Simulation summary

V<sub>Ge</sub> in α-quartz GeO<sub>2</sub> (charge -3, spin 1/2, about C1 symmetry) was studied in DFT-HSE06 (remark: this charge is never the stable one), where its net unpaired spin on all germanium atoms combined equals -0.01 electrons and its net unpaired spin on all oxygen atoms combined equals 1.01 electrons. Within r2SCAN+rVV10, Nb/N co-substituted tetragonal Hf<sub>0.5</sub>Zr<sub>0.5</sub>O<sub>2</sub> of space group P42/nmc, with Nb on 12.5% of cation sites and N on 6.25% of anion sites (stress-free, one quasi-random Hf14Zr14Nb4O60N4 cell) is found to have an effective coordination number around Nb of 4.6, a mean bond length at Nb sites of 1.960 Å, an effective coordination number around Hf of 6.4, a mean bond length at Hf sites of 2.132 Å, an effective coordination number around Zr of 6.6 and a mean bond length at Zr sites of 2.151 Å. Within HSE06 (partly with r2SCAN force constants) + T-matrix and Boltzmann transport, Fe<sub>i</sub> in zinc-blende GeSi (ordered model, neutral, 2 unpaired electrons) (remark: the same calculation in r2SCAN missed its lab check; leaves out scattering by the defect's spin or reorientation; from a small supercell, whose images affect the defect strongly; the real, disordered material conducts heat much less well) is found to have a phonon thermal conductivity at 300 K and a defect density of 1 × 10¹⁷ cm⁻³ of 133 W m-1 K-1, a lattice thermal conductivity (LTC) with 1 × 10^18 defects/cm^3 at T = 300 K of 131 W m-1 K-1, a lattice thermal conductivity at 300 K for a defect concentration of 1 × 10¹⁹ cm⁻³ of 120 W m-1 K-1, a phononic thermal conductivity at 300 K with 1 × 10²⁰ defects per cubic centimeter of 74.6 W m-1 K-1 and a phonon heat conductivity for 1 × 10²¹ defects per cubic centimeter at 300 K of 29.1 W m-1 K-1. Within DFT-HSE06, Bi on Ge's site next to a vacancy of Ge in diamond-cubic Ge [Fd-3m] (net spin 1 μB at charge -2 and 0 μB at charge -3) (remark: depends on the cell's size) is found to have a total mass-weighted distortion ΔQ (-2/-3) of 1.56 amu^½ Å and a largest shift in atomic position between the relaxed -2 and -3 charge states of 0.06 Å. Within r2SCAN+rVV10, the reaction Hf(NEtMe)4 → Hf(NEtMe)3* + NEtMe* (Hf(NEtMe)4 = tetrakis(ethylmethylamido)hafnium) at a full inhibitor layer of acetylacetone (enol) (bound by Hacac → C5H7O2* + ½ H2; 2.7 per nm²) on bare Cu(111) (1.48 nm² cell) (remark: the inhibitors move aside, over an unknown barrier) is found to have a reacting Hf-N distance at the transition state of 3.06 Å and a reacting N-Cu distance at the transition state of 2.05 Å. Au<sub>Zn</sub> in B4 OZn (charge +2, spin 1/2, about Cs symmetry, nucleus: Zn with 4 O at 1.93 to 2.05 Å, 2.03 Å from the atom with the most spin) was studied in r2SCAN on HSE06 geometries (remark: the isotropic part lacks core polarization), where its ⁶⁷Zn Fermi contact parameter a equals -9.27 MHz and its axial hyperfine parameter b(⁶⁷Zn) (where A∥ = a + 2b) equals 0.54 MHz. Within DFT-r2SCAN, an O atom (bonded to 1 In, 1 Ga and 1 Zn; 3.07 Å from the defect) at an O vacancy (charge 0; the missing O was bonded to 2 Ga and 1 Zn; nearest metals Ga at 1.5 Å, Ga at 1.6 Å, Zn at 1.9 Å, Zn at 3.1 Å and Ga at 3.7 Å) in amorphous InGaZnO<sub>4</sub> with a low mass density of 5.24 g cm⁻³ (remark: not checked against measurements; a learned potential made the glass; with the core hole its sign may differ) is found to have a ΔE<sub>B</sub>(O 1s, initial state) with respect to the pristine-film O average of -0.45 eV and an initial-state oxygen 1s core-electron binding energy minus that of the same atom without the defect of 0.06 eV. the gas-phase reaction Ba(MeCp)2 → Ba(MeCp) + MeCp was studied in ωB97M-V//PBE0-D3(BJ) (remark: not checked against measurements), where its bond dissociation enthalpy, ΔH_298 equals 369.6 kJ/mol, its reaction Gibbs free energy at 298 K and 1 bar equals 314 kJ/mol, its reaction Gibbs free energy at 500 K and 1 bar equals 273 kJ/mol and its reaction Gibbs free energy at 700 K and 1 bar equals 233 kJ/mol. Within DFT-HSE06, La<sub>Hf</sub> in HfO<sub>4</sub>Zr [Pc] (an ordered alloy, in its lowest form at each charge) (remark: not checked against measurements) is found to have a shift of the defect formation energy on -1.5% hydrostatic volume change, q = -1, Fermi level pinned at the valence band maximum of 300 meV, a shift of the defect formation energy on +1.5% hydrostatic volume change, q = -1, Fermi level pinned at the valence band maximum of -286 meV, a ΔE<sub>form</sub> (-2% biaxial strain, (001) plane, q = -1, E<sub>F</sub> at VBM) of 527 meV, a ΔE<sub>form</sub> (+2% biaxial strain, (001) plane, q = -1, E<sub>F</sub> at VBM) of -486 meV, a formation energy change ΔE<sub>form</sub> at the VBM for defect charge -1 (uniaxial stress ∥ [100], -1% strain) of 55 meV and a formation energy change ΔE<sub>form</sub> at the VBM for defect charge -1 (uniaxial stress ∥ [100], +1% strain) of -54 meV. gaseous RhFCl (name: chlorofluororhodium) was studied in ωB97M-V//ωB97X-D3(BJ) (remark: not checked against measurements; a ground state's spin is unsure), where its adiabatic IP equals 10.59 eV. Within r2SCAN on r2SCAN+rVV10 geometries, a Cl atom (bonded to W) of intact adsorbed WCl5 on clean Ru(0001) (coverage 0.99 per nm²) (remark: at best metastable, as a reacted form is lower; a charge-transfer final state, so the main line may lie higher) is found to have a Bader atomic charge q(Cl) in the core-hole final state, hole charge counted of 0.02 e and an adsorbate Bader electron gain in the core-hole state (overstates charge transfer) of 0.89. A surface O atom (bonded to Si, and to Zn of the adsorbate; 0.3 Å below the adsorbate-free surface's top heavy atom) beside the adsorbed product of the step Zn-O-H* + HfCl4 → Zn-O-HfCl3* + HCl (earlier: ZnMe2 binds at O-H and loses Me as CH4, then H2O replaces the grafted group's Me with OH, releasing CH4) on α-cristobalite SiO2(101) with 4.9 single silanols per nm² (coverage 0.61 per nm²) was studied in r2SCAN+rVV10 (remark: the product may have lower forms), where its O–Si bond length equals 1.59 Å and its O(surface)-Zn(adsorbate) bond distance equals 1.80 Å.